When Gd$_2$Fe$_2$I (#194) is calculated with DFT (r2SCAN), the reflectance (450 nm) is 40 %, the reflectance (550 nm) is 41 %, the reflectance (633 nm) is 39 % and the reflectance (650 nm) is 39 %. We ran DFT (r2SCAN) on Ag$_3$Sb (#59) and found that its reflectance (450 nm) is 60 %, its reflectance (550 nm) is 60 %, its reflectance (633 nm) is 58 % and its reflectance (650 nm) is 57 %. When WNi$_2$Pt (#62) is calculated with DFT (r2SCAN), the reflectance (450 nm) is 62 %, the reflectance (550 nm) is 62 %, the reflectance (633 nm) is 61 % and the reflectance (650 nm) is 61 %. We ran DFT (r2SCAN) on ThTl (#57) and found that its reflectance (450 nm) is 56 %, its reflectance (550 nm) is 61 %, its reflectance (633 nm) is 63 % and its reflectance (650 nm) is 63 %. We ran DFT (r2SCAN) on Y$_3$IrAl$_3$SnGe (#174) and found that its reflectance (450 nm) is 49 %, its reflectance (550 nm) is 50 %, its reflectance (633 nm) is 49 % and its reflectance (650 nm) is 50 %. We ran DFT (r2SCAN) on Mg$_5$Rh$_6$As (#71) and found that its reflectance (450 nm) is 51 %, its reflectance (550 nm) is 55 %, its reflectance (633 nm) is 57 % and its reflectance (650 nm) is 58 %. We ran DFT (r2SCAN) on La$_2$Pd$_2$GeAs (#187) and found that its reflectance (450 nm) is 37 %, its reflectance (550 nm) is 35 %, its reflectance (633 nm) is 44 % and its reflectance (650 nm) is 45 %. We ran DFT (r2SCAN) on La$_3$Sc (#139) and found that its reflectance (450 nm) is 69 %, its reflectance (550 nm) is 71 %, its reflectance (633 nm) is 71 % and its reflectance (650 nm) is 71 %. When Ti2NbPd8 (C2/m) is calculated with DFT (r2SCAN), the reflectance (450 nm) is 56 %, the reflectance (550 nm) is 56 %, the reflectance (633 nm) is 57 % and the reflectance (650 nm) is 56 %. We ran DFT (r2SCAN) on RhPd$_2$Al$_2$ (#65) and found that its reflectance (450 nm) is 45 %, its reflectance (550 nm) is 50 %, its reflectance (633 nm) is 54 % and its reflectance (650 nm) is 55 %. When ScFe$_3$Ge$_2$ (#194) is calculated with DFT (r2SCAN), the reflectance (450 nm) is 45 %, the reflectance (550 nm) is 56 %, the reflectance (633 nm) is 58 % and the reflectance (650 nm) is 59 %. When Zr4InC2As (P-6m2) is calculated with DFT (r2SCAN), the reflectance (450 nm) is 41 %, the reflectance (550 nm) is 45 %, the reflectance (633 nm) is 48 % and the reflectance (650 nm) is 48 %.